{"formula": "Al2AsSb", "sg": "R3m", "case": "+1% biaxial strain in the (11-20) plane", "xc": "PBE0", "theoretical lowest direct bandgap [eV]": 1.590}